First-principles data

## Cu
EAM (force field) results
bulk modulus: 140 GPa
lab value: bulk modulus 137 GPa (fcc, 298 K)

## GdGaO3 (gadolinium gallium oxide) (R3c)
MACE-MPA-0+D3(BJ) (machine-learned potential) results
bulk modulus: 141 GPa

## Y3ScPt4Bi4 (P-43m)
PET-OMat-S (machine-learned potential) results
bulk modulus: 90 GPa

## YSc2AlO6 (yttrium scandium aluminum oxide) (R3)
r2SCAN+rVV10 results
bulk modulus: 191 GPa

## HgMgSeTe (R3m)
PET-OMat-S (machine-learned potential) results
bulk modulus: 38 GPa

## BaSr3S4 (Pm-3m)
DFT-PBE results
bulk modulus: 47 GPa

## NbMoN2 (niobium molybdenum nitride) (P-6m2)
SevenNet-l3i5 (machine-learned potential) results
bulk modulus: 321 GPa

## Y3Sc2InN6 (yttrium scandium indium nitride) (Pmm2)
PET-OMAD-S (machine-learned potential) results
bulk modulus: 171 GPa